1. TaNi3 [Pmmn], +2% uniaxial strain along [100], other dimensions held: PBEsol+DMFT max. long-lived d moment (PM state) 0.075 Bohr magnetons, largest equal-time local magnetic moment of any d shell 1.037 Bohr magnetons, mass enhancement m*/m 1.277
2. orthorhombic zirconium iron boride (ZrFe₂B₄) [Immm, #71]: PBEsol+DMFT max. long-lived d moment (PM state) 0.804 Bohr magnetons, largest equal-time local magnetic moment of any d shell 1.885 Bohr magnetons, mass enhancement m*/m 2.040